Calculated properties

When CsFe2P2 in I4/mmm is calculated with r2SCAN+rVV10, for the best-conducting or the mean polarisation, the lowest plasmon excitation energy (polarization-averaged or polarized along the best-conducting direction) is 13.41 eV.
We ran PBEsol, for the best-conducting or the mean polarisation on cubic perovskite BaNbO₃ in Pm3̄m (wavelength: 633, thickness: 10) and found that its lowest plasmon excitation energy (polarization-averaged or polarized along the best-conducting direction) is 2.04 eV.
When Mg₂In in I4₁/amd (wavelength: 300, thickness: 10) is calculated with PBEsol, for the best-conducting or the mean polarisation, the lowest plasmon excitation energy (polarization-averaged or polarized along the best-conducting direction) is 11.17 eV.
We ran r2SCAN+rVV10, for the best-conducting or the mean polarisation on dicalcium plumbide in P6₃/mmc (remark: above a zero of ε1 at 0.35 eV that is too damped to count) and found that its lowest plasmon excitation energy (polarization-averaged or polarized along the best-conducting direction) is 11.61 eV.